When N substituting for O (3-fold site) in a sheet of MnTeMoO6 (1 in 24) is calculated with optPBE-vdW (remark: not the ground state; doubtful), the electron affinity (EA) is 5.6 eV.
When the (100) surface of arsenopyrite-type RhP2 (P21/c) (10.6 Å film) is calculated with DFT (PBEsol), the electron affinity (EA) is 5.2 eV.
When a 2D sheet of WTe2 is calculated with r²SCAN+rVV10, the electron affinity (EA) is 3.8 eV.
We ran HSE12+SOC on the (110) facet of Ca2Ta2O7 (#12) (16.3 Å thick film) and found that its electron affinity (EA) is 1.8 eV.
When the (010) surface of Mg2Cd2S3Se (Cm) (10.3 Å film) is calculated with sX-LDA, the electron affinity (EA) is 3.9 eV.
We ran DFT (PBEsol) on the (001) surface of FeSeS (P213) (8.3 Å film) and found that its electron affinity (EA) is 4.6 eV.
When the (010) surface of CsHg2InSe4 (I222) (12.6 Å film) is calculated with HSE06 hybrid DFT, the electron affinity (EA) is 3.7 eV.
We ran r2SCAN meta-GGA on the (11-20) surface of Cs2PdTeO6 (P-3m1) (9.6 Å film) and found that its electron affinity (EA) is 4.5 eV.
When the (010) surface of MgZn3SeTe3 (Cm) (4.3 Å film) is calculated with HSE06 hybrid DFT, the electron affinity (EA) is 2.7 eV.
We ran N12-SX on the (100) facet of Ba2SbSnP (#11) (7.4 Å thick film) and found that its electron affinity (EA) is 2.1 eV.
When the (111) facet of Mg2C (#225) (12.5 Å thick film) is calculated with HSE12s, the electron affinity (EA) is 1.9 eV.
We ran DFT-LDA on a 2D sheet of HgHI (#1) (1 monolayer) and found that its electron affinity (EA) is 4.3 eV.